Within TM, a (110) slab of Pd₃CuGa₂ in P4/mmm, no. 123 (4.4 Å film) (remark: doubtful: it includes the strain energy of another functional's geometry) is found to have a surface energy of 1.4 J/m2.
Within DFT (LDA), the (11-20) surface of MgNi4P2 in R-3m (9.4 Å film) (remark: doubtful: it includes the strain energy of another functional's geometry) is found to have a surface energy of 1.8 J/m2.
Within HSE12, a (101̄0) slab of Ba₂Pt₄InSn in P3̄m1, no. 164 (12.0 Å film) (remark: doubtful: it includes the strain energy of another functional's geometry) is found to have a surface energy of 1.1 J/m2.
Within optB86b-vdW, a (100) slab of MgMnGe in P4/nmm, no. 129 (9.6 Å film) (remark: doubtful: it includes the strain energy of another functional's geometry) is found to have a surface energy of 1.6 J/m2.
Within PBEsol+U, a (001) slab of zinc diarsenide in P4₃2₁2, no. 96 (9.7 Å film) (remark: doubtful: it includes the strain energy of another functional's geometry) is found to have a surface energy of 0.4 J/m2.
A (001) slab of MoCo₅Pt₆ in Immm, no. 71 (17.0 Å film) was studied in EAM (force field), where its surface energy equals 2.4 J/m2.
Within HSE12+SOC, a (110) slab of HfZrMoZn in P4mm, no. 99 (11.9 Å film) (remark: doubtful: it includes the strain energy of another functional's geometry) is found to have a surface energy of 2.1 J/m2.
Within MACE-MPA-0 (machine-learned potential), a (100) slab of In₂BiO₅ in C2/c, no. 15 (10.3 Å film) (remark: doubtful: the cells may differ in a second way, such as a distortion that only some of them made, so their differences needn't come from the stated change) is found to have a surface energy of 1.0 J/m2.
Within MACE-MPA-0 (machine-learned potential), a (110) slab of HgGeSb₂ in I4̄2d, no. 122 (9.0 Å film) is found to have a surface energy of 0.3 J/m2.
Within DFT-HSE06, a (110) slab of CdSnBi₂ in I4̄2d, no. 122 (7.1 Å film) (remark: doubtful: it includes the strain energy of another functional's geometry) is found to have a surface energy of 0.3 J/m2.
The (100) surface of YScSb in P4/nmm (8.6 Å film) was studied in DFT-HSE06 (remark: doubtful: it includes the strain energy of another functional's geometry), where its surface energy equals 1.2 J/m2.
Within MS-PBEl, the (11-20) surface of Nb2CSb in R-3m (9.8 Å film) (remark: doubtful: it includes the strain energy of another functional's geometry) is found to have a surface energy of 1.9 J/m2.
A (110) slab of Fe₄ZnGa in C2/m, no. 12 (3.5 Å film) was studied in DFT-HSE06 (remark: doubtful: it includes the strain energy of another functional's geometry), where its surface energy equals 2.0 J/m2.
Within DFT-r2SCAN, a (100) slab of ordered Ta₀.₅Nb₀.₅Se₄ in P422, no. 89 (5.9 Å film) is found to have a surface energy of 0.1 J/m2.
Within PET-OMAD-S (machine-learned potential), a (110) slab of NbMo₈ in I4/mmm, no. 139 (13.3 Å film) is found to have a surface energy of 3.0 J/m2.
Within r²SCAN+rVV10, a (110) slab of Sc₅Co₄Cu in P4/mmm, no. 123 (8.7 Å film) is found to have a surface energy of 2.0 J/m2.
A (0001) slab of Ti₂W₃ in R3̄m, no. 166 (13.7 Å film) was studied in DFT-r2SCAN, where its surface energy equals 2.8 J/m2.
Within DFT-HSE06, the (11-20) surface of Ag6Cu in R-3m (7.1 Å film) (remark: doubtful: it includes the strain energy of another functional's geometry) is found to have a surface energy of 0.9 J/m2.
Within DFT-HSE06, a (100) slab of tin monosulfide in P4/nmm, no. 129 (10.4 Å film) (remark: doubtful: it includes the strain energy of another functional's geometry) is found to have a surface energy of 0.2 J/m2.
Within WC, a (110) slab of ordered Mg₁.₅Zn₀.₅In in P4/mmm, no. 123 (4.4 Å film) (remark: doubtful: it includes the strain energy of another functional's geometry) is found to have a surface energy of 0.8 J/m2.
The (110) surface of Nb5In in P4/mmm (7.2 Å film) was studied in DFT-HSE06 (remark: doubtful: it includes the strain energy of another functional's geometry), where its surface energy equals 2.2 J/m2.
A (100) slab of Sr₂HfTe₄ in Pbam, no. 55 (8.2 Å film) was studied in LAK (remark: doubtful: it includes the strain energy of another functional's geometry), where its surface energy equals 0.6 J/m2.
A (101̄0) slab of epsilon-tantalum nitride in P6̄2m, no. 189 (16.5 Å film) was studied in DFT-PBEsol, where its surface energy equals 3.0 J/m2.
Within DFT-HSE06, the (010) surface of KLiBr2 in Cmcm (21.7 Å film) is found to have a surface energy of 0.2 J/m2.
Within DFT-r2SCAN, the (101) surface of SrRh2As2 in I4/mmm (15.2 Å film) is found to have a surface energy of 0.9 J/m2.
A (110) slab of Rb₂LaOsO₆ in Fm3̄m, no. 225 (6.0 Å film) was studied in DFT-r2SCAN, where its surface energy equals 0.8 J/m2.
Within BEEF-vdW, the (100) surface of Zr2Ni2In in Cmmm (7.8 Å film) (remark: doubtful: it includes the strain energy of another functional's geometry) is found to have a surface energy of 1.8 J/m2.
Within DFT-PBEsol, a (101̄1) slab of Pd₃S₂ in R32, no. 155 (8.7 Å film) is found to have a surface energy of 0.7 J/m2.
A (110) slab of lanthanum niobate in Cmc2₁, no. 36 (7.6 Å film) was studied in SCAN+rVV10 (remark: doubtful: it includes the strain energy of another functional's geometry), where its surface energy equals 1.1 J/m2.
Within DFT-HSE06, the (10-10) surface of Pd6Sn2Si in P-62m (18.0 Å film) (remark: doubtful: it includes the strain energy of another functional's geometry) is found to have a surface energy of 1.3 J/m2.
Within vdW-DF2, a (110) slab of MoPt₅Cu₄ in P4/mmm, no. 123 (5.8 Å film) (remark: doubtful: it includes the strain energy of another functional's geometry) is found to have a surface energy of 1.3 J/m2.
A (100) slab of Au₅BiS₄ in P1̄, no. 2 (12.1 Å film) was studied in DFT-r2SCAN, where its surface energy equals 0.3 J/m2.